Computed values

With DD-PBE0 on HSE06 geometries, we obtain for Ti on Al's site next to Zn on Al's site in wurtzite AlN in P63mc (charge +1, spin 1/2, about Cs symmetry, nucleus: N with 3 Al at 1.90 to 1.91 Å and 1 Zn at 2.21 Å, with the most spin) an isotropic ¹⁴N hyperfine coupling a of 16.2 MHz, an axial ¹⁴N hyperfine coupling b (A∥ = a + 2b) of 29.0 MHz, a quadrupole coupling eQVzz/h of ¹⁴N of 5.43 MHz and a net spin on the atom (in its Voronoi cell) of 0.606 electrons.